Computed values

- a-InGaZnO4 (low density, 4.75 g/cc), O atom (bonded to 2 Ga and 1 Zn; 3.02 Å from the defect) at an O vacancy (charge 0; the missing O was bonded to 2 In and 1 Ga; nearest metals Ga at 1.6 Å, In at 1.8 Å, In at 2.4 Å, Ga at 3.4 Å and In at 3.6 Å): LAK on r²SCAN geometries (remark: such values missed their lab check; a learned potential made the glass) quadrupole coupling C_Q of ¹⁷O 4.72 MHz